Calculated properties

According to LDA, the (1 1 0) face of MgScNi (P4/mmm, No. 123) (9.0 Å film) has a mean density of states in a window of roughly ±0.2 eV centred on EF of 0.753 states/eV per atom. According to rev-vdW-DF2, PtAgCu2 (P4/mmm) has a mean density of states in a window of roughly ±0.2 eV centred on EF of 0.357 states/eV per atom and an average electron speed at the Fermi level of 7.732 10⁵ m/s. According to r2SCAN, a thin (101)-oriented layer of Ta4FeRh (about 8 Å thick, with Co for the outermost Fe) has a mean density of states in a window of roughly ±0.2 eV centred on EF of 1.012 states/eV per atom. According to r2SCAN, the (100) surface of CaAuAl (P4/nmm) (19.3 Å film) has a mean density of states in a window of roughly ±0.2 eV centred on EF of 0.474 states/eV per atom. At the PBEsol level, the (1 0 0) face of U3O8 (triuranium octoxide) (Cmmm, No. 65) (10.4 Å film) (remark: doubtful) shows a mean density of states in a window of roughly ±0.2 eV centred on EF of 1.084 states/eV per atom and a spin polarization near the Fermi level of 97.96 %. At the r2SCAN level, the (1 1 0) face of Ti5TaCo4 (P4/mmm, No. 123) (4.2 Å film) (remark: doubtful) shows a mean density of states in a window of roughly ±0.2 eV centred on EF of 0.727 states/eV per atom, a spin polarization near the Fermi level of 2.98 % and a largest on-site spin moment of 1.108 Bohr magnetons. At the PBEsol level, Mg2InBi (Pmmn) (remark: doubtful) shows a mean density of states in a window of roughly ±0.2 eV centred on EF of 0.420 states/eV per atom. At the PBEsol level, the (1 0 0) face of Ti3Zr2C2N3 (C2/m, No. 12) (4.5 Å film) shows a mean density of states in a window of roughly ±0.2 eV centred on EF of 0.568 states/eV per atom. According to HSE06, the (0 1 0) face of WSi2C3 (Imm2, No. 44) (19.1 Å film) has a mean density of states in a window of roughly ±0.2 eV centred on EF of 0.179 states/eV per atom. At the r²SCAN+D3(BJ) level, AsP (C2/m, No. 12) shows a mean density of states in a window of roughly ±0.2 eV centred on EF of 0.174 states/eV per atom and an average electron speed at the Fermi level of 6.102 10⁵ m/s. According to vdW-DF2, Pt2Ag5 (C2/m, No. 12) has a mean density of states in a window of roughly ±0.2 eV centred on EF of 0.312 states/eV per atom. According to HSE06, the (0 0 1) face of TaW3Mo8 (Immm, No. 71) (14.2 Å film) has a mean density of states in a window of roughly ±0.2 eV centred on EF of 0.521 states/eV per atom. At the PBEsol level, the (0 1 0) face of Ta4CN (C2/m, No. 12) (4.6 Å film) shows a mean density of states in a window of roughly ±0.2 eV centred on EF of 0.676 states/eV per atom. At the LDA level, the (1 0 0) face of MnAu2Ag (I-4m2, No. 119) (8.0 Å film) (remark: doubtful) shows a mean density of states in a window of roughly ±0.2 eV centred on EF of 0.558 states/eV per atom and a spin polarization near the Fermi level of -28.44 %. According to PBEsol, the (0 0 1) face of Ba4AgGe (C2/c, No. 15) (9.2 Å film) has a mean density of states in a window of roughly ±0.2 eV centred on EF of 1.017 states/eV per atom. At the LDA level, the (110) surface of AgAl3 (P4/nmm) (10.2 Å film) shows a mean density of states in a window of roughly ±0.2 eV centred on EF of 0.483 states/eV per atom.